{"compound": "CuP₂YZn", "space_group": "P3m1", "system": "neutral vacant phosphorus site (next to 1 Cu and 3 Zn), 30-atom cell, chemical potentials of the pure elements", "method": "MACE-MPA-0 (machine-learned potential)", "defect formation energy [eV]": 2.39}
{"compound": "Mn₂MoSi", "space_group": "Fm3̄m", "system": "neutral manganese-on-silicon antisite, 32-atom cell, chemical potentials of the pure elements", "method": "PBEsol", "defect formation energy [eV]": 1.27}
{"compound": "FeSi-type RuSi", "system": "neutral ruthenium-on-silicon antisite, Si-rich environment, 32 atoms per supercell", "method": "PBE", "defect formation energy [eV]": 4.21}
{"compound": "Pb₂S₂SeSn", "space_group": "P3m1", "system": "neutral sulfur-on-lead antisite (next to 3 S and 3 Se), 24-atom cell, chemical potentials of the pure elements", "method": "PET-OMAD-S (machine-learned potential)", "defect formation energy [eV]": 2.12}
{"compound": "In₂N₅Sc₃", "space_group": "C2/m", "system": "neutral lithium interstitial, 30-atom cell, chemical potentials of the pure elements", "method": "PBEsol", "defect formation energy [eV]": 2.32}
{"compound": "Hf₃S₆Se₂Sn", "system": "neutral vacant selenium site in a sheet, 36-atom cell, chemical potentials of the pure elements", "method": "r2SCAN", "defect formation energy [eV]": 1.44}
{"compound": "Al₂InP₃", "space_group": "Pmm2", "system": "neutral vacant aluminum site (site 3 of 3), 24-atom cell, chemical potentials of the pure elements", "method": "SevenNet-l3i5 (machine-learned potential)", "defect formation energy [eV]": 4.14}
{"compound": "Al₁₂Hf₃Sc", "space_group": "P4mm", "system": "neutral vacant aluminum site (site 1 of 8), 32-atom cell, chemical potentials of the pure elements", "method": "PET-OMAD-S (machine-learned potential)", "defect formation energy [eV]": 1.73}
{"compound": "NbMoN2", "space_group": "P63/mmc", "system": "neutral H interstitial, 32-atom cell, from the pure elements", "method": "PBE", "defect formation energy [eV]": 1.62}
{"compound": "BaSrTi2O6", "space_group": "R3m", "system": "neutral Ti vacancy (site 2 of 2), 30-atom cell, from the pure elements", "method": "WC", "remark": "doubtful: it includes the strain energy of another functional's geometry", "defect formation energy [eV]": 14.97}
{"compound": "O₈Si₂TaY", "space_group": "I4̄", "system": "neutral vacant oxygen site (site 2 of 2), 24-atom cell, chemical potentials of the pure elements", "method": "PBEsol", "defect formation energy [eV]": 5.50}
{"compound": "Ge₅Si₃", "space_group": "P4̄3m", "system": "neutral vacant silicon site, Ge-rich environment, 32 atoms per supercell", "method": "PET-MAD-S 1.6 (machine-learned potential)", "defect formation energy [eV]": 2.81}
{"compound": "Zr4Ru2N", "space_group": "Fd-3m", "system": "neutral Zr vacancy (6-fold site), 28-atom cell, from the pure elements", "method": "PW91", "remark": "doubtful: it includes the strain energy of another functional's geometry", "defect formation energy [eV]": 2.89}
{"compound": "As₃K₅Sn", "space_group": "P2₁/c", "system": "neutral native tin interstitial, 36-atom cell, chemical potentials of the pure elements", "method": "r2SCAN", "defect formation energy [eV]": 1.33}
{"compound": "calcite-type GaBO3", "space_group": "R-3c", "system": "neutral Ga vacancy, 40-atom cell, from the pure elements", "method": "PBEsol", "defect formation energy [eV]": 10.24}
{"compound": "AlGaInSb₃", "space_group": "Imm2", "system": "neutral native indium interstitial, 30-atom cell, chemical potentials of the pure elements", "method": "SevenNet-0 (machine-learned potential)", "defect formation energy [eV]": 1.40}
{"compound": "gray As", "space_group": "R3̄m", "system": "neutral hydrogen interstitial, 32-atom cell, chemical potentials of the pure elements", "method": "PBE+D3(BJ)", "remark": "doubtful: it includes the strain energy of another functional's geometry", "defect formation energy [eV]": 0.89}
{"compound": "CdSSeTe₂Zn₃", "space_group": "Cm", "system": "neutral selenium-on-tellurium antisite, 32-atom cell, chemical potentials of the pure elements", "method": "PBE", "defect formation energy [eV]": -0.50}
{"compound": "AlInS₃", "space_group": "P6₃/mmc", "system": "neutral vacant aluminum site, 30-atom cell, chemical potentials of the pure elements", "method": "PET-OMat-S (machine-learned potential)", "defect formation energy [eV]": 4.59}
{"compound": "CdMgO₃Zn", "space_group": "Cm", "system": "neutral hydrogen interstitial, 36-atom cell, chemical potentials of the pure elements", "method": "PET-OMAD-S (machine-learned potential)", "defect formation energy [eV]": 0.48}
{"compound": "InGa2Al3N6", "space_group": "Cm", "system": "neutral N vacancy (next to 3 Al and 1 Ga), 36-atom cell, from the pure elements", "method": "PET-OMat-S (machine-learned potential)", "defect formation energy [eV]": 4.12}
{"compound": "Br₂Cl₃Cs₃IRb₃", "space_group": "Cmm2", "system": "neutral vacant cesium site (next to 2 Br, 4 Cl, 4 Cs, 2 I and 2 Rb), 36-atom cell, chemical potentials of the pure elements", "method": "RPBE", "remark": "doubtful: it includes the strain energy of another functional's geometry", "defect formation energy [eV]": 3.71}
{"compound": "ZrS2", "system": "neutral Zr vacancy in a sheet, 36-atom cell, Zr-rich", "method": "LDA", "defect formation energy [eV]": 7.25}
{"compound": "InN₂Sc", "space_group": "P2/m", "system": "neutral scandium-on-indium antisite (site 2 of 2), 24-atom cell, chemical potentials of the pure elements", "method": "r2SCAN", "remark": "doubtful: it includes the strain energy of another functional's geometry", "defect formation energy [eV]": -4.49}